DFT results

| Compound | Symmetry | observed | Functional | Formation energy [eV per atom] |
|---|---|---|---|---|
| Cu2ZrO5 | Cc | - | r²SCAN | -1.69 |
| Co2Pd7Te6 | C2 | - | r²SCAN | -0.27 |
| CuPO₄ | #62 | - | r2SCAN+U | -1.67 |
| In₂CuSi₂N₅ | #4 | - | r2SCAN+rVV10 | -0.62 |
| WPtSe₃ | #6 | - | r2SCAN+rVV10 | -0.20 |
| NiGe₄ | #164 | - | r²SCAN | -0.06 |
| Zn₂MnHf | #187 | - | r²SCAN | -0.23 |
| Pb7SnTe8 | Fm-3m | - | r2SCAN+rVV10 | -0.46 |
| Ba₃Sb₂P₄ | #4 | - | r²SCAN | -0.92 |
| Sr2Al2HfO7 | P-421m | - | r²SCAN | -3.35 |
| VZn₃O₅ | #88 | - | r2SCAN+U | -1.88 |
| Au₂Co₂O₅ | #2 | - | r2SCAN+U | -0.64 |
| CuPt₄Sb₃ | #1 | - | r2SCAN+rVV10 | -0.19 |
| bunsenite (nickel oxide) | - | formation enthalpy = -1.2671 eV/atom (298 K) | r2SCAN+U | -1.20 |
| CoBTe₃ | #4 | - | r2SCAN+rVV10 | -0.05 |
| AlGa₂Ho₄Si₂ | #12 | - | r²SCAN | -0.79 |